First-principles data

Cu6GaPb (Pmm2, #25) / PET-OMAD-S (machine-learned potential) / arithmetic mean of the Voigt and Reuss shear moduli 34.88 GPa / Young's modulus E in the Hill approximation 94.25 GPa / Poisson's ratio ν_H in the Hill approximation 0.351 / longitudinal wave velocity of the polycrystalline aggregate 3.867 km s⁻¹ / shear sound speed (polycrystalline) 1.853 km s⁻¹ / elastic-constant Debye temperature T_D 260.9 K
Na3AlP2 (C2/c), -4.5% biaxial strain in the (001) plane, other dimensions held / LDA / calculated E_g (direct) 1.822 eV
N2ScY (C2/m, #12), +0.8% [100] uniaxial strain / PBEsol / energy difference ΔE with respect to the unstrained lattice 0.793 meV per atom / uniaxial normal stress (compression negative) 2.639 GPa
TiSnS2Se2 (P2/m), -3% biaxial strain in the (100) plane, other dimensions held / PBE+D3(BJ) / DOS near E_F (about ±0.2 eV) 0.213 states/eV per atom / energy difference ΔE with respect to the unstrained lattice 19.29 meV per atom / average in-plane stress (tensile positive) -4.853 GPa
Y2Ag2V3O10 (I4/mmm) / PBE+U / formation energy per atom -2.4 eV per atom
Ba2O6PbZr (P4/mmm, #123) / RPBE / conduction-band effective mass 0.19 m_0
MgTe2Zn (P-4m2, #115), under biaxial strain of +2.4% in the (110) plane, other dimensions fixed / SCAN / calculated E_g (direct) 1.647 eV
GaInN2 (P-6m2, #187) / PBE / volume 14 Å3/atom
CaMgTe4 (P21/c, #14) / PBEsol (remark: doubtful; without LO-TO splitting) / maximum zone-center phonon frequency (no LO-TO splitting) 203 cm^-1
NTaTi (P31m, #157) / PET-OMAD-S (machine-learned potential) / volume 13 Å3/atom
Al2As2InP (Imm2, #44) / PBEsol / volume 24 Å3/atom
O3SnZn (C2/m, #12), at 1.5 GPa / PET-MAD-S 1.6 (machine-learned potential) / volume 12 Å3/atom
Ag2Cu7Pt3 (P-4m2, #115) / EAM (force field) (remark: without LO-TO splitting) / maximum zone-center phonon frequency (no LO-TO splitting) 247 cm^-1
Si4C3Ge (Amm2), +2.4% uniaxial strain along [010] / r²SCAN / DOS near E_F (about ±0.2 eV) 0.095 states/eV per atom / energy difference ΔE with respect to the unstrained lattice 5.906 meV per atom / uniaxial normal stress (compression negative) 6.134 GPa
InCl3, sheet / PBE / ionization energy 8.2 eV
KMgYN2 (P-4m2), at 4 GPa / TPSS / conduction-band effective mass 0.33 m_0
rock-salt SeSn (Fm-3m, #225) / LDA / arithmetic mean of the Voigt and Reuss shear moduli 30.90 GPa / Young's modulus E in the Hill approximation 79.00 GPa / C11 154.3 GPa / C12 11.97 GPa / C44 16.29 GPa / Poisson's ratio ν_H in the Hill approximation 0.278 [lab value: SeSn (Pnma): Poisson's ratio = 0.37 (ultrasonic pulse echo); SeSn (α, Pnma): shear modulus = 16 GPa, Young's modulus = 39 GPa]
Cu2InO4Sc (P-3m1, #164) / r²SCAN+D3(BJ) / bulk elastic modulus 148 GPa
Sr2RuSnO6 (I4/m), at 2.5 GPa / PBE / net magnetic moment μ 0.2 μ_B/atom
GaB3SbAs3 (R3m), Cm order with 50% unlike pairs / PBE (remark: doubtful: it includes the strain energy of another functional's geometry) / configurational energy (R3m ordering taken as zero) -0.018 meV per atom
In4SbAs3 (P3m1), +1.6% biaxial strain in the (0001) plane / TPSS / energy difference ΔE with respect to the unstrained lattice 4.382 meV per atom / average in-plane stress (tensile positive) 1.465 GPa
GeSiTaTi (Pmmm, #47), ε_biax = -3% in the (001) plane / PET-OMat-S (machine-learned potential) / energy difference ΔE with respect to the unstrained lattice 13.24 meV per atom / average in-plane stress (tensile positive) -4.723 GPa
AlCoNbRu (P4mm, #99), ε_biax = -0.8% in the (001) plane / PBEsol / cell length a 3.035 Å / c lattice constant 5.851 Å / ρ 8.621 g/cc / mean nearest-neighbour distance 2.573 Å / smallest first-neighbour distance of cobalt 2.557 Å / d_max from Co to its first coordination shell 3.035 Å
CdO2Sn (P4mm, #99) / r²SCAN+D3(BJ) / calculated band-gap energy 0.7 eV
HfSi4Ti2W (Pm, #6) / PET-OMat-S (machine-learned potential) / formation energy per atom -0.6 eV per atom
Ga3Al5As8 (P3m1) / PBE / volume 24 Å3/atom
Hf5Si3 (P63/mcm), on the lattice of Ti5Si3 / PBE / DOS near E_F (about ±0.4 eV) 0.376 states/eV per atom
ilmenite-type KO3Sb / B3LYP / calculated band-gap energy 4.9 eV
WSe3 (P-421m) / PBE / formation energy per atom 0.0 eV per atom
CoRu2O4 (Fd-3m) / PET-OMat-S (machine-learned potential) (remark: without LO-TO splitting) / maximum zone-center phonon frequency (no LO-TO splitting) 578 cm^-1
AlCuTa2 (Pmmm, #47) / PBEsol / volume 15 Å3/atom
CdP2Ti (R3m, #160) / PET-OMAD-S (machine-learned potential) / volume 22 Å3/atom